The carbon–carbon complex (C(O)–C(O)) in monoclinic HfO2 in P2_1/c, no. 14 (net charge +1, electron spin 1/2, host O sites with 3 bonds to Hf averaging 2.08 Å and 3 averaging 2.08 Å, symmetry close to C1) was studied in r2SCAN on HSE06 geometries, where its net spin magnetization summed over all C sites equals 0.52 electrons, its net spin magnetization summed over all Hf sites equals 0.30 electrons and its net spin magnetization summed over all O sites equals 0.18 electrons.
Within HSE06, a nickel dopant on a silicon site (Ni(Si)) in 4H-SiC (4H host, spin-1 center with charge 0 at the hexagonal silicon site, roughly Cs symmetric) is found to have a net spin magnetization summed over all C sites of 0.52 electrons, a net spin magnetization summed over all Ni sites of 1.34 electrons and a net spin magnetization summed over all Si sites of 0.14 electrons.
Cl on C's site in C in Fd-3m (charge -1, spin 1, about C2v symmetry) was studied in DD-PBE0 on HSE06 geometries, where its net spin magnetization summed over all C sites equals 1.63 electrons and its net spin magnetization summed over all Cl sites equals 0.37 electrons.
Within PBEsol on HSE06 geometries, the carbon–germanium complex (C(Si)–Ge(Si)) in alpha-quartz SiO2 (charge state -1, total spin 1/2, approximate point group C1) (remark: this charge is never the stable one) is found to have a net spin magnetization summed over all C sites of 0.01 electrons, a net spin magnetization summed over all Ge sites of 0.42 electrons, a net spin magnetization summed over all O sites of 0.55 electrons and a net spin magnetization summed over all Si sites of 0.02 electrons.
The carbon–chromium complex (C(Si)–Cr(i)) in diamond cubic Si (charge state 0, S = 2, approximately Cs symmetry) was studied in PBEsol on HSE06 geometries, where its net spin magnetization summed over all C sites equals 0.01 electrons, its net spin magnetization summed over all Cr sites equals 3.10 electrons and its net spin magnetization summed over all Si sites equals 0.89 electrons.
Within r2SCAN on HSE06 geometries, the carbon–vacancy complex (C(Si)–V(N)) in β-Si3N4 (defect charge -2, S = 1/2, N position (3 × Si, d_avg = 1.74 Å), ~C1 point symmetry) is found to have a net spin magnetization summed over all C sites of 0.70 electrons, a net spin magnetization summed over all N sites of 0.18 electrons and a net spin magnetization summed over all Si sites of 0.12 electrons.